Computed values

Sn2PbGe3Se6, atomically thin sheet by SevenNet-l3i5 (machine-learned potential) => mixing enthalpy ΔH_mix with respect to SnGeSe2 and PbGeSe2 in the same 2D structure -1.676 meV per atom